HSE06 hybrid DFT run on Mg4Al (I4/m) finished: density of states within about 0.2 eV of the Fermi level = 0.350 states/eV per atom